Computed values

At the TASK level, a Ge vacancy near the interface of SiO2 on Ge(001) (2.0 Å into the Ge from interface 1, at a site bonded to 4 Ge) (remark: one site in one model; shallow levels aren't counted) shows a stable charge with the Fermi level at the VBM of Ge of -1 e and a stable charge with the Fermi level at the CBM of Ge of -2 e.
According to TASK, interstitial H near the Ge(001)/Al2O3 interface (0.9 Å into the amorphous Al2O3 from interface 1, the upper (001) face of Ge against Al2O3, bonded to 1 O at charge +1, bonded to 1 O at charge -1) (remark: one site in one model; shallow levels aren't counted; includes a wider rearrangement of the stack; the H stays a proton, with its electrons on the stack's own atoms) has a stable charge with the Fermi level at the VBM of Ge of 1 e and a stable charge with the Fermi level at the CBM of Ge of -1 e.
At the TASK level, interstitial H near the Ge(110)/GeO2 interface (0.9 Å into the amorphous GeO2 from interface 2, bonded to 1 O at charge +1, bonded to 1 O at charge -1) (remark: one site in one model; shallow levels aren't counted; includes a wider rearrangement of the stack; the H stays a proton, with its electrons on the stack's own atoms) shows a stable charge with the Fermi level at the VBM of Ge of 1 e and a stable charge with the Fermi level at the CBM of Ge of -1 e.